4H-ZnS, +1% biaxial strain parallel to (11-20), zero out-of-plane strain | GGA-PBEsol | median energy of the optical transitions: 6.079 eV | energy relative to the unstrained cell: 1.867 meV/atom | mean in-plane stress, positive in tension: 1.759 GPa
SnS2 (space group P-6m2, #187) | HLE16 | median energy of the optical transitions: 5.185 eV
PbN3Br (space group P21/m) | LAK | median energy of the optical transitions: 5.647 eV
Mg4SSe2Te (space group Aem2, #39) | GGA-PBEsol | median energy of the optical transitions: 5.710 eV | energy relative to the I-42m order: 5.573 meV/atom